When rock-salt calcium monotelluride [Fm3̄m, no. 225] is calculated with HSE06@PBE, the calculated lowest direct band-gap energy E_dir is 3.653 eV.